Computed values

compound  system  functional  deformation energy of the surface [eV]  deformation energy of the adsorbate [eV]  interaction energy of the deformed adsorbate and surface [eV]  nonlocal dispersion term of the adsorption energy [eV]  zero-point energy change on adsorption [eV]  highest harmonic wavenumber of the adsorbate [cm-1]
PH3 on a single free h-BN sheet  coverage 0.74 per nm², intact  r²SCAN+rVV10  0.00  0.00  -0.19  -0.11  0.03  2398